- CoSi2 on ZnSe(001): r²SCAN with HSE06 band edges (remark: this method failed a lab check: a barrier's change between two contacts on one III–V crystal; this method failed a lab check: a barrier's change between two nitrides or other such compounds on Si or Ge) barrier height Φ_Bn 1.09 eV, barrier height Φ_Bp 1.20 eV
- AuCu/c-BN(001) Schottky contact: r²SCAN with HSE06 band edges (remark: this method failed its lab check) barrier height Φ_Bn 3.53 eV, barrier height Φ_Bp 2.26 eV
- Mo3Ga/Ge(001) Schottky contact: r²SCAN with HSE06 band edges (remark: this method failed its lab check) barrier height Φ_Bn 0.56 eV, barrier height Φ_Bp 0.10 eV
- CoSi2 on Si(111), with segregated Hf: r²SCAN with HSE06 band edges (remark: this method failed its lab check) barrier height Φ_Bn 0.21 eV, barrier height Φ_Bp 0.91 eV
- cubic YB6(111)/orthorhombic SrZnO2(001): r²SCAN+rVV10 with HSE06 band edges (remark: this method failed a lab check: a barrier's change between two metals on one substrate) barrier height Φ_Bn 0.26 eV, barrier height Φ_Bp 3.60 eV
- Ni(111) on SnO2-ended BaSnO3(001) (cubic perovskite structure): r²SCAN+rVV10 with HSE06 band edges barrier height Φ_Bn 0.01 eV
- monolayer WSi2N4 on Al(111): r²SCAN+rVV10 with HSE06 band edges (remark: this method failed a lab check: a barrier's change between two contacts, against spectra) barrier height Φ_Bn 0.80 eV, barrier height Φ_Bp 1.895 eV
- P6/mmm YSi2(11-20) on Fd-3m ZnAl2S4(111): r²SCAN+rVV10 with HSE06 band edges (remark: this method failed a lab check: a barrier's change between two metals on one substrate) barrier height Φ_Bn 1.39 eV, barrier height Φ_Bp 2.02 eV
- monoclinic HfTe3(001)/trigonal HfS2(0001): r²SCAN+rVV10 with HSE06 band edges (remark: this method failed a lab check: a barrier's change between two metals on one substrate) barrier height Φ_Bn 0.31 eV, barrier height Φ_Bp 1.54 eV
- Y3Si5/Si(111) Schottky contact, with interfacial Al: r²SCAN with HSE06 band edges (remark: this method failed its lab check) barrier height Φ_Bn 0.75 eV, barrier height Φ_Bp 0.37 eV
- RhSn/6H-SiC(000-1) Schottky contact: r²SCAN with HSE06 band edges (remark: this method failed its lab check) barrier height Φ_Bn 1.28 eV, barrier height Φ_Bp 1.63 eV
- LaH2/InAlP2(001) Schottky contact: r²SCAN with HSE06 band edges (remark: this method failed its lab check) barrier height Φ_Bn 0.72 eV, barrier height Φ_Bp 1.51 eV
- C49 ZrSi2(010)/tetragonal In2S3(001): r²SCAN+rVV10 with HSE06 band edges (remark: this method failed a lab check: a barrier's change between two metals on one substrate) barrier height Φ_Bn -0.31 eV, barrier height Φ_Bp 2.24 eV
- Fe3Si/4H-SiC(000-1) Schottky contact: r²SCAN with HSE06 band edges (remark: this method failed its lab check) barrier height Φ_Bn 1.28 eV, barrier height Φ_Bp 1.85 eV
- ML HfSe2/ZrN(100) interface: r²SCAN+rVV10 with HSE06 band edges (remark: this method failed a lab check: a barrier's change between two contacts, against spectra) barrier height Φ_Bn 0.135 eV, barrier height Φ_Bp 1.001 eV
- amorphous Mg0.8Si0.2O1.2 on monolayer MoSe2: r²SCAN with hybrid band edges (remark: a learned potential made the glass; this method failed its lab check) conduction band offset (CBO, barrier for electrons) 2.784 eV, valence band offset (VBO, barrier for holes) 2.032 eV